Simulation summary

Calculations on (N₂H₆)₂(N₂H₅)₂(P₆O₁₈) in P1̄ with r²SCAN+rVV10 yield a minimum N–H interatomic distance of 1.02 Å and a minimum P–O interatomic distance of 1.48 Å.